crystal, symmetry, case, theory, result
AgCeAs₂ (100) surface, P4/nmm, 4.0 Å thin film, DFT-PBEsol, "near-Fermi-level density of states (DOS, window half-width ≈ 0.2 eV) 1.745 states/eV per atom; degree of spin polarisation around EF 89.52 %; highest spin moment of any atom 0.601 μ_B"
Ru₂YbSi₂, -, "thin (100)-oriented layer, about 8 Å thick, with gold in place of the outermost ruthenium", DFT-HSE06, "near-Fermi-level density of states (DOS, window half-width ≈ 0.2 eV) 0.439 states/eV per atom"